Calculated properties

Hf2ZrC2N (P3m1) (+1.2% biaxial strain in the (0001) plane) was studied in DFT (LDA), where its electronic density of states near the Fermi level (within about 0.2 eV) equals 0.175 states/eV per atom.
Within PET-OMat-S (machine-learned potential), Co2Ni2Mn (R-3m) is found to have a bulk elastic modulus of 132 GPa.
Within MACE-MPA-0 (machine-learned potential), Ti3V3Al2C4 (P3m1) (remark: without LO-TO splitting) is found to have a highest Γ-point phonon frequency of 681 cm⁻¹.
Within DFT-PBEsol, Sn₂GeSiO₈ (Cmmm, orthorhombic) (-3% uniaxial strain along [010]) is found to have a computed lowest direct bandgap of 1.566 eV.
Within MACE-MPA-0 (machine-learned potential), HfSn₃O₈ (P-4m2, tetragonal) is found to have a V/N of 12 A^3/atom.
Within HSE06@PBE, Al5GaN6 (P31m) (-4.5% uniaxial strain along [0001], other dimensions held) is found to have a computed bandgap energy of 5.3 eV.
Within PBE+U, KCr₂F₇ (Cmmm, orthorhombic) is found to have a computed E_g sampled on the k-grid (possibly larger than the full-zone gap, set to 0 when less than 0.1 eV) of 2.88 eV.
Ti₄ZnPbC₂ (P-6m2, hexagonal) was studied in MACE-MPA-0 (machine-learned potential), where its enthalpy of formation equals -0.6 eV/atom.
Ba2SrZr2SnO9 (P3m1) (at 12 GPa) was studied in DFT-PBE, where its V/N equals 14 A^3/atom.
Ru₂CoNiSi₈ (P4mm, tetragonal) was studied in PET-OMat-S (machine-learned potential), where its Hill-averaged shear modulus G_H equals 44.17 GPa, its isotropic Young's modulus in the Voigt–Reuss–Hill (VRH) scheme equals 121.0 GPa, its second-order elastic constant C11 equals 186.0 GPa, its second-order elastic constant C12 equals 123.0 GPa, its second-order elastic constant C13 equals 144.3 GPa and its second-order elastic constant C33 equals 211.1 GPa.
Ru₂TiAl₃ (Pmmm, orthorhombic) was studied in DFT-PBE, where its lowest optical-branch frequency at the BZ center (negative for an imaginary mode) equals -125.7 cm⁻¹.
InGaAl₃As₅ (R3m, rhombohedral) (+0.75% biaxial strain in the (0001) plane) was studied in DFT-PBE, where its directional harmonic mean hole mass ⟨1/m_h*⟩⁻¹ equals 0.123 m0, its strain energy equals 1.182 meV/atom and its mean in-plane stress σ_∥ (positive = tensile) equals 1.007 GPa.
Within DFT (r2SCAN), Ag₂CuSn (P2₁/m, monoclinic) (+2% biaxial strain in the (001) plane) is found to have a V/N of 17 A^3/atom.
Within rev-vdW-DF2, FeZnTe₂ (P-4m2, tetragonal) (+1.2% uniaxial strain along [110]) is found to have a mean lateral strain ε_lat of -0.390 %.
Within DFT-PBE, Fe₂MnPt₃Ni₂ (Pmmm, orthorhombic) (remark: not the ground state) is found to have an electronic density of states near the Fermi level (within about 0.2 eV) of 0.815 states/eV per atom, a degree of spin polarisation around E_F of -35.81 % and a highest spin moment of any atom of 3.270 μ_B.
Within DFT (r2SCAN), SbVNbO₆ (P-1, triclinic) is found to have a highest spin moment of any atom of 1.020 μ_B.
PbTiN2 (P-6m2) was studied in DFT-PBE, where its net magnetic moment μ equals 0.3 Bohr magnetons per atom.
Ga₅AlN₆ (P3m1, trigonal) (+0.8% biaxial strain in the (0001) plane) was studied in HSE06@PBE, where its computed lowest direct bandgap equals 3.412 eV.
Within DFT (LDA), titanium (Fm-3m, cubic) (remark: doubtful: it includes the strain energy of another functional's geometry) is found to have a ΔE (vs. P6/mmm phase) of 76.30 meV/atom.
Within DFT-PBE, TaNbW2C4 (P2/m) is found to have an electronic density of states near the Fermi level (within about 0.2 eV) of 0.411 states/eV per atom.
PbCdSe₂ (R-3m, rhombohedral) (at 1 GPa) was studied in rSCAN, where its computed lowest direct bandgap equals 1.128 eV.
Within DFT-PBEsol, Na₂PdI₆ (I4/mmm, tetragonal) is found to have an enthalpy of formation of -0.8 eV/atom.
Within PET-OMat-S (machine-learned potential), Al₄In₇GaN₁₂ (P3m1, trigonal) is found to have a bulk elastic modulus of 140 GPa.
Co₁₀Pt₅Ni (Pm, monoclinic) was studied in PET-OMat-S (machine-learned potential), where its V/N equals 13 A^3/atom.
Within DFT-PBEsol, Y₂PdO₄ (I4/mmm, tetragonal) is found to have a calculated density of 6.520 g/cm^3, an average nearest-neighbor distance ⟨d_NN⟩ of 2.123 angstrom, a lattice parameter a of 3.919 angstrom, a c of 11.55 angstrom and an average distance from the Pd site to its 4 nearest neighbors of 1.959 angstrom.
Within DFT-PBEsol, Sr₄HgCdGe₂ (R-3m, rhombohedral) (at 4 GPa) is found to have a dilatation ΔV/V of -8.568 %.
Within DFT-PBEsol, CdZn5Se3Te3 (P3m1) is found to have a Hill-averaged shear modulus G_H of 20.65 GPa, an isotropic Young's modulus in the Voigt–Reuss–Hill (VRH) scheme of 54.84 GPa, a second-order elastic constant C11 of 80.42 GPa, a second-order elastic constant C12 of 40.92 GPa, a second-order elastic constant C13 of 32.83 GPa and a second-order elastic constant C33 of 104.7 GPa.
Within hybrid DFT (HSE06), CuBiH₄ (Cmmm, orthorhombic) is found to have a computed bandgap energy of 0.0 eV.
Cd₂Mn₂SeTe₃ (Cm, monoclinic) was studied in SevenNet-0+D3(BJ) (machine-learned potential), where its enthalpy of formation equals -0.3 eV/atom.
Cu₂HgHfS₄ (I-42m, tetragonal) was studied in DFT-PBE, where its bulk elastic modulus equals 66 GPa.
Au₂BiSbSe₄ (Cc, monoclinic) was studied in DFT-PBE, where its mean distance between the Se site and its first-shell neighbors equals 2.536 angstrom.
When unstrained Si (phase not stated) is measured, the electron mass is 0.19 m_e (lowest value of the anisotropic mass). Within GFN1-xTB (tight binding), hexagonal diamond elemental silicon (+0.8% uniaxial strain along [0001]) (remark: doubtful) is found to have a conduction-band effective mass of 0.55 m0.